{"compound": "zinc blende GeSi", "system": "substitutional aluminum on the germanium site, ordered structure, -1 charge state, defect concentration 1×10²⁰ cm⁻³, electron-phonon scattering neglected", "method": "PBEsol (partly with r2SCAN force constants) + T-matrix and Boltzmann transport", "remark": "the same calculation in r2SCAN missed its lab check on dopants that give free carriers; the real, disordered material conducts heat much less well", "lattice thermal conductivity κL at 300 K for a boundary mean free path of 20 nm [W/(m·K)]": 8.54, "lattice thermal conductivity κL at 300 K for a boundary mean free path of 100 nm [W/(m·K)]": 19.9, "lattice thermal conductivity κL at 300 K for a boundary mean free path of 1000 nm [W/(m·K)]": 41.8}
{"compound": "rutile SnO2", "space_group": "P42/mnm", "system": "Ge on Sn's site, neutral, averaged over directions", "method": "HSE06 (partly with r2SCAN force constants) + T-matrix and Boltzmann transport", "remark": "the same calculation in r2SCAN missed its lab check", "300 K lattice thermal conductivity at a defect density of 1E17 cm-3 [W/(m·K)]": 47.7, "kL (300 K, defect conc. 1e18 cm⁻³) [W/(m·K)]": 47.7, "lattice thermal conductivity (LTC) with 1 × 10^19 defects/cm^3 at T = 300 K [W/(m·K)]": 47.2, "lattice thermal conductivity at 300 K for a defect concentration of 1 × 10²⁰ cm⁻³ [W/(m·K)]": 43.4, "κL at 300 K with 1 × 10²¹ defects/cm³ [W/(m·K)]": 28.7}
{"compound": "wurtzite ZnO", "space_group": "P63mc", "system": "Er on Zn's site, charge +1, no free-carrier scattering, 1e20 defects/cm³, averaged over directions", "method": "PBEsol (partly with r2SCAN force constants) + T-matrix and Boltzmann transport", "remark": "the same calculation in r2SCAN missed its lab check on dopants that give free carriers; the defect's scattering is probably a little low", "κ_lat at 300 K with the defect modeled as a pure force-constant perturbation [W/(m·K)]": 33.2}
{"compound": "corundum (alumina)", "system": "substitutional silver on the aluminum site, 1E20 defects/cm3 of charge -2, Ag relaxes away from the ideal site, phonon scattering by carriers not included", "method": "r2SCAN + T-matrix and Boltzmann transport", "remark": "this method missed its lab check on dopants that give free carriers; the defect's scattering is probably a little low; may not be converged in the phonon mesh", "phonon thermal conductivity normal to the c-axis at 300 K [W/(m·K)]": 25.6, "lattice thermal conductivity along the c axis at 300 K [W/(m·K)]": 26.6}
{"compound": "zinc blende indium phosphide", "space_group": "F-43m, no. 216", "system": "substitutional lithium on the indium site, defect charge -2, concentration 1e20 cm⁻³, carrier-phonon scattering not included", "method": "PBEsol (partly with r2SCAN force constants) + T-matrix and Boltzmann transport", "remark": "the same calculation in r2SCAN missed its lab check on dopants that give free carriers; the change in the bonds probably reaches beyond the atoms calculated", "lattice thermal conductivity at 300 K with defect scattering from the mass difference only [W/(m·K)]": 28.4}
{"compound": "cubic aluminum phosphide", "system": "interstitial oxygen atom, defect charge -2, concentration 1e20 cm⁻³, carrier-phonon scattering not included", "method": "PBEsol (partly with r2SCAN force constants) + T-matrix and Boltzmann transport", "remark": "the same calculation in r2SCAN missed its lab check on dopants that give free carriers; the defect's scattering is probably a little low", "LTC at 300 K with the defect modelled as massless and altering only the interatomic force constants [W/(m·K)]": 45.2}
{"compound": "4H-SiC", "space_group": "P63mc", "system": "Ge on Si's site, 4H polytype, hexagonal (h) Si site, neutral, 1e20 defects/cm³, averaged over directions", "method": "HSE06 (partly with r2SCAN force constants) + T-matrix and Boltzmann transport", "remark": "the same calculation in r2SCAN missed its lab check", "lattice thermal conductivity κL at 300 K for a boundary mean free path of 20 nm [W/(m·K)]": 26.9, "lattice thermal conductivity κL at 300 K for a boundary mean free path of 100 nm [W/(m·K)]": 60.0, "lattice thermal conductivity κL at 300 K for a boundary mean free path of 1000 nm [W/(m·K)]": 113}
{"compound": "wurtzite aluminum nitride", "space_group": "P6_3mc, no. 186", "system": "substitutional arsenic on the nitrogen site, defect charge q = 0, orientation-averaged", "method": "HSE06 (partly with r2SCAN force constants) + T-matrix and Boltzmann transport", "remark": "the same calculation in r2SCAN missed its lab check", "300 K lattice thermal conductivity at a defect density of 1E17 cm-3 [W/(m·K)]": 338, "kL (300 K, defect conc. 1e18 cm⁻³) [W/(m·K)]": 325, "lattice thermal conductivity (LTC) with 1 × 10^19 defects/cm^3 at T = 300 K [W/(m·K)]": 262, "lattice thermal conductivity at 300 K for a defect concentration of 1 × 10²⁰ cm⁻³ [W/(m·K)]": 133, "κL at 300 K with 1 × 10²¹ defects/cm³ [W/(m·K)]": 43.7}
{"compound": "monoclinic gallium oxide", "system": "substitutional beryllium on the gallium site, tetrahedral Ga site, -1 charge state, free-carrier scattering neglected, directionally averaged", "method": "HSE06 (partly with r2SCAN force constants) + T-matrix and Boltzmann transport", "remark": "the same calculation in r2SCAN missed its lab check on dopants that give free carriers; the defect's scattering is probably a little low; the change in the bonds probably reaches beyond the atoms calculated", "300 K lattice thermal conductivity at a defect density of 1E17 cm-3 [W/(m·K)]": 16.2, "kL (300 K, defect conc. 1e18 cm⁻³) [W/(m·K)]": 16.2, "lattice thermal conductivity (LTC) with 1 × 10^19 defects/cm^3 at T = 300 K [W/(m·K)]": 16.1, "lattice thermal conductivity at 300 K for a defect concentration of 1 × 10²⁰ cm⁻³ [W/(m·K)]": 15.0, "κL at 300 K with 1 × 10²¹ defects/cm³ [W/(m·K)]": 10.7}
{"compound": "zinc blende gallium phosphide", "space_group": "F-43m, no. 216", "system": "substitutional arsenic on the gallium site, defect charge +2, concentration 1e20 cm⁻³, carrier-phonon scattering not included", "method": "r2SCAN + T-matrix and Boltzmann transport", "remark": "this method missed its lab check on dopants that give free carriers; the defect's scattering is probably a little low", "lattice thermal conductivity κL at 300 K for a boundary mean free path of 20 nm [W/(m·K)]": 7.05, "lattice thermal conductivity κL at 300 K for a boundary mean free path of 100 nm [W/(m·K)]": 17.9, "lattice thermal conductivity κL at 300 K for a boundary mean free path of 1000 nm [W/(m·K)]": 45.0}
{"compound": "zinc blende aluminum antimonide", "system": "substitutional germanium on the aluminum site, defect charge +1, concentration 1e20 cm⁻³, carrier-phonon scattering not included", "method": "PBEsol (partly with r2SCAN force constants) + T-matrix and Boltzmann transport", "remark": "the same calculation in r2SCAN missed its lab check on dopants that give free carriers; the defect's scattering is probably a little low", "κ_lat at 300 K with the defect modeled as a pure force-constant perturbation [W/(m·K)]": 35.6}
{"compound": "diamond-cubic germanium", "system": "interstitial gold atom, q = +1, no scattering by free electrons or holes", "method": "HSE06 (partly with r2SCAN force constants) + T-matrix and Boltzmann transport", "remark": "the same calculation in r2SCAN missed its lab check on dopants that give free carriers; rough, as an atom is too loosely held to be harmonic", "300 K lattice thermal conductivity at a defect density of 1E17 cm-3 [W/(m·K)]": 66.1, "kL (300 K, defect conc. 1e18 cm⁻³) [W/(m·K)]": 63.2, "lattice thermal conductivity (LTC) with 1 × 10^19 defects/cm^3 at T = 300 K [W/(m·K)]": 51.3, "lattice thermal conductivity at 300 K for a defect concentration of 1 × 10²⁰ cm⁻³ [W/(m·K)]": 27.4}
{"compound": "MgO", "space_group": "Fm-3m", "system": "N on O's site, charge -1, no free-carrier scattering, 1e20 defects/cm³", "method": "PBEsol (partly with r2SCAN force constants) + T-matrix and Boltzmann transport", "remark": "the same calculation in r2SCAN missed its lab check on dopants that give free carriers; the defect's scattering is probably a little low", "κ_lat at 300 K with the defect modeled as a pure force-constant perturbation [W/(m·K)]": 51.1}
{"compound": "ZnInGaO4", "space_group": "R3m", "system": "interstitial Mg, ordered model, charge +2, no free-carrier scattering, 1e20 defects/cm³, averaged over directions", "method": "HSE06 (partly with r2SCAN force constants) + T-matrix and Boltzmann transport", "remark": "the same calculation in r2SCAN missed its lab check on dopants that give free carriers; the defect's scattering is probably a little low; the real, disordered material conducts heat much less well", "LTC at 300 K with the defect modelled as massless and altering only the interatomic force constants [W/(m·K)]": 20.1}
{"compound": "beta-silicon nitride", "system": "interstitial boron atom, defect charge +1, conc. 1E20 cm-3, w/o free-carrier scattering, directional avg.", "method": "r2SCAN + T-matrix and Boltzmann transport", "remark": "this method missed its lab check on dopants that give free carriers; the defect's scattering is probably a little low; this method makes the pure crystal's conductivity far too high", "lattice thermal conductivity κL at 300 K for a boundary mean free path of 20 nm [W/(m·K)]": 18.6, "lattice thermal conductivity κL at 300 K for a boundary mean free path of 100 nm [W/(m·K)]": 37.7, "lattice thermal conductivity κL at 300 K for a boundary mean free path of 1000 nm [W/(m·K)]": 69.9}
{"compound": "ZB indium arsenide", "system": "substitutional zirconium on the indium site, defect charge +1, concentration 1e20 cm⁻³, carrier-phonon scattering not included", "method": "PBEsol (partly with r2SCAN force constants) + T-matrix and Boltzmann transport", "remark": "the same calculation in r2SCAN missed its lab check on dopants that give free carriers; the defect's scattering is probably a little low; the host's gap nearly or wholly closes in this functional", "κ_lat at 300 K with the defect modeled as a pure force-constant perturbation [W/(m·K)]": 12.2}
{"compound": "boron nitride", "space_group": "F-43m, no. 216", "system": "substitutional chlorine on the nitrogen site, defect charge +2, concentration 1e20 cm⁻³, carrier-phonon scattering not included", "method": "PBEsol (partly with r2SCAN force constants) + T-matrix and Boltzmann transport", "remark": "the same calculation in r2SCAN missed its lab check on dopants that give free carriers; the defect's scattering is probably a little low; from a small supercell, whose images affect the defect strongly", "κ_lat at 300 K with the defect modeled as a pure force-constant perturbation [W/(m·K)]": 635}
{"compound": "cubic diamond (carbon)", "system": "substitutional antimony, defect charge +1, concentration 1e20 cm⁻³, carrier-phonon scattering not included", "method": "PBEsol (partly with r2SCAN force constants) + T-matrix and Boltzmann transport", "remark": "the same calculation in r2SCAN missed its lab check on dopants that give free carriers; from a small supercell, whose images affect the defect strongly", "lattice thermal conductivity at 300 K with defect scattering from the mass difference only [W/(m·K)]": 526, "κ_lat at 300 K with the defect modeled as a pure force-constant perturbation [W/(m·K)]": 925}
{"compound": "B3 aluminum arsenide", "system": "substitutional carbon on the aluminum site, charge-neutral, 1 unpaired spin", "method": "PBEsol (partly with r2SCAN force constants) + T-matrix and Boltzmann transport", "remark": "the same calculation in r2SCAN missed its lab check; leaves out scattering by the defect's spin or reorientation; the change in the bonds probably reaches beyond the atoms calculated; from a small supercell, whose images affect the defect strongly", "300 K lattice thermal conductivity at a defect density of 1E17 cm-3 [W/(m·K)]": 70.5, "kL (300 K, defect conc. 1e18 cm⁻³) [W/(m·K)]": 70.0, "lattice thermal conductivity (LTC) with 1 × 10^19 defects/cm^3 at T = 300 K [W/(m·K)]": 65.9, "lattice thermal conductivity at 300 K for a defect concentration of 1 × 10²⁰ cm⁻³ [W/(m·K)]": 45.7, "κL at 300 K with 1 × 10²¹ defects/cm³ [W/(m·K)]": 19.6}
{"compound": "wurtzite gallium nitride", "system": "substitutional lanthanum on the gallium site, neutral defects, 1 × 10²⁰ cm⁻³, directionally averaged", "method": "PBEsol (partly with r2SCAN force constants) + T-matrix and Boltzmann transport", "remark": "the same calculation in r2SCAN missed its lab check; from a small supercell, whose images affect the defect strongly", "lattice thermal conductivity at 300 K with defect scattering from the mass difference only [W/(m·K)]": 138, "κ_lat at 300 K with the defect modeled as a pure force-constant perturbation [W/(m·K)]": 104}
{"compound": "cubic boron arsenide", "system": "interstitial silicon atom, q = +2, no scattering by free electrons or holes", "method": "HSE06 (partly with r2SCAN force constants) + T-matrix and Boltzmann transport", "remark": "the same calculation in r2SCAN missed its lab check on dopants that give free carriers; from a small supercell, whose images affect the defect strongly", "300 K lattice thermal conductivity at a defect density of 1E17 cm-3 [W/(m·K)]": 1560, "kL (300 K, defect conc. 1e18 cm⁻³) [W/(m·K)]": 1170, "lattice thermal conductivity (LTC) with 1 × 10^19 defects/cm^3 at T = 300 K [W/(m·K)]": 437, "lattice thermal conductivity at 300 K for a defect concentration of 1 × 10²⁰ cm⁻³ [W/(m·K)]": 143, "κL at 300 K with 1 × 10²¹ defects/cm³ [W/(m·K)]": 67.9}
{"compound": "ZB gallium arsenide", "system": "substitutional gadolinium on the gallium site, uncharged defects, concentration 1×10^20 cm^-3", "method": "r2SCAN + T-matrix and Boltzmann transport", "remark": "this method missed its lab check", "lattice thermal conductivity κL at 300 K for a boundary mean free path of 20 nm [W/(m·K)]": 5.35, "lattice thermal conductivity κL at 300 K for a boundary mean free path of 100 nm [W/(m·K)]": 9.59, "lattice thermal conductivity κL at 300 K for a boundary mean free path of 1000 nm [W/(m·K)]": 14.2}
{"compound": "diamond cubic silicon", "space_group": "Fd-3m, no. 227", "system": "interstitial sodium atom, q = +1, no scattering by free electrons or holes", "method": "PBEsol (partly with r2SCAN force constants) + T-matrix and Boltzmann transport", "remark": "the same calculation in r2SCAN missed its lab check on dopants that give free carriers", "300 K lattice thermal conductivity at a defect density of 1E17 cm-3 [W/(m·K)]": 131, "kL (300 K, defect conc. 1e18 cm⁻³) [W/(m·K)]": 131, "lattice thermal conductivity (LTC) with 1 × 10^19 defects/cm^3 at T = 300 K [W/(m·K)]": 125, "lattice thermal conductivity at 300 K for a defect concentration of 1 × 10²⁰ cm⁻³ [W/(m·K)]": 94.6, "κL at 300 K with 1 × 10²¹ defects/cm³ [W/(m·K)]": 49.2}
{"compound": "bromellite (beryllium oxide)", "system": "vacant O lattice site, defect charge +2, conc. 1E20 cm-3, w/o free-carrier scattering, directional avg.", "method": "r2SCAN + T-matrix and Boltzmann transport", "remark": "this method missed its lab check on dopants that give free carriers; the defect's scattering is probably a little low; a lower structure may have been missed; this charge state may not be the stable one", "lattice thermal conductivity κL at 300 K for a boundary mean free path of 20 nm [W/(m·K)]": 39.0, "lattice thermal conductivity κL at 300 K for a boundary mean free path of 100 nm [W/(m·K)]": 77.7, "lattice thermal conductivity κL at 300 K for a boundary mean free path of 1000 nm [W/(m·K)]": 123}
{"compound": "bixbyite indium oxide", "system": "substitutional yttrium on the indium site, 1 × 10²⁰ cm⁻³ neutral defects on C2 indium sites", "method": "PBEsol (partly with r2SCAN force constants) + T-matrix and Boltzmann transport", "remark": "the same calculation in r2SCAN missed its lab check", "lattice thermal conductivity κL at 300 K for a boundary mean free path of 20 nm [W/(m·K)]": 3.60, "lattice thermal conductivity κL at 300 K for a boundary mean free path of 100 nm [W/(m·K)]": 6.05, "lattice thermal conductivity κL at 300 K for a boundary mean free path of 1000 nm [W/(m·K)]": 10.2}
{"compound": "zinc blende gallium antimonide", "system": "substitutional germanium on the gallium site, defect charge +1, concentration 1e20 cm⁻³, carrier-phonon scattering not included", "method": "r2SCAN + T-matrix and Boltzmann transport", "remark": "this method missed its lab check on dopants that give free carriers; the change in the bonds probably reaches beyond the atoms calculated", "lattice thermal conductivity at 300 K with defect scattering from the mass difference only [W/(m·K)]": 36.2}
{"compound": "zinc blende boron phosphide", "system": "substitutional indium on the boron site, zero net charge", "method": "PBEsol (partly with r2SCAN force constants) + T-matrix and Boltzmann transport", "remark": "the same calculation in r2SCAN missed its lab check; from a small supercell, whose images affect the defect strongly", "300 K lattice thermal conductivity at a defect density of 1E17 cm-3 [W/(m·K)]": 489, "kL (300 K, defect conc. 1e18 cm⁻³) [W/(m·K)]": 454, "lattice thermal conductivity (LTC) with 1 × 10^19 defects/cm^3 at T = 300 K [W/(m·K)]": 332, "lattice thermal conductivity at 300 K for a defect concentration of 1 × 10²⁰ cm⁻³ [W/(m·K)]": 138}